At the r2SCAN level, Sr2PtAgSn2 (Pmc21) shows a states at Fermi level with spin-orbit coupling of 0.48 per eV per atom.
At the r2SCAN level, hexagonal UIrAl intermetallic (P$\bar{6}$2m) shows a states at Fermi level with spin-orbit coupling of 0.62 per eV per atom.
At the r2SCAN level, tetragonal Ir$_2$ZnGa intermetallic (P4/mmm) shows a states at Fermi level with spin-orbit coupling of 0.25 per eV per atom.
At the r2SCAN level, trigonal Mg$_6$Pd$_2$Au intermetallic (P$\bar{3}$m1) shows a states at Fermi level with spin-orbit coupling of 0.33 per eV per atom.
According to r2SCAN, monoclinic uranium tungsten silicide U$_2$W$_3$Si$_4$ (P2$_1$/c) has a states at Fermi level with spin-orbit coupling of 0.63 per eV per atom.
According to r2SCAN, Ba2Ag3Zn4Sn (P-4m2) has a states at Fermi level with spin-orbit coupling of 0.48 per eV per atom.
At the r2SCAN+rVV10 level, monoclinic Fr$_4$CuSb$_2$Cl$_{12}$ (C2/m) shows a states at Fermi level with spin-orbit coupling of 0.11 per eV per atom.
According to r2SCAN, tetragonal HfV$_2$Pd$_9$ intermetallic (I4/mmm) has a states at Fermi level with spin-orbit coupling of 0.36 per eV per atom.
According to r2SCAN, orthorhombic Au$_2$Al intermetallic (Cmc2$_1$) has a states at Fermi level with spin-orbit coupling of 0.17 per eV per atom.
According to r2SCAN+rVV10, orthorhombic lanthanum gallium antimonide La$_2$GaSb (Cmcm) has a states at Fermi level with spin-orbit coupling of 0.46 per eV per atom.
According to r2SCAN, Ni2Pt6Ge (C2/m) has a states at Fermi level with spin-orbit coupling of 0.73 per eV per atom.
According to r2SCAN, orthorhombic Ga$_3$Sn intermetallic (Cmcm) has a states at Fermi level with spin-orbit coupling of 0.42 per eV per atom.
At the r2SCAN+U level, orthorhombic silver bismuth copper oxide AgBiCuO$_4$ (Imma) shows a states at Fermi level with spin-orbit coupling of 0.08 per eV per atom.
According to r2SCAN, rhombohedral La$_2$Rh$_2$Ir$_5$ intermetallic (R$\bar{3}$m) has a states at Fermi level with spin-orbit coupling of 0.87 per eV per atom and a cohesive energy with spin-orbit coupling of 6.12 eV/atom.
At the r2SCAN+rVV10 level, monoclinic BaSr$_3$Ir$_2$ intermetallic (C2/m) shows a states at Fermi level with spin-orbit coupling of 0.66 per eV per atom.
According to r2SCAN+rVV10, orthorhombic barium palladium antimonide BaPdSb$_3$ (Cmcm) has a states at Fermi level with spin-orbit coupling of 0.40 per eV per atom.